DFT results

4H-silicon carbide, Li substituting for C, 4H polytype, C k site, charge state +1, off-site Li resembling an interstitial-vacancy pair, free-carrier scattering neglected, defect concentration 1×10²⁰ cm⁻³, directionally averaged by r²SCAN + T-matrix and Boltzmann transport (remark: this method missed its lab check on dopants that give free carriers; the defect's scattering is probably a little low) → reduction in lattice thermal conductivity at 300 K 67 %, increase in thermal resistivity at 300 K 4.8 m K/kW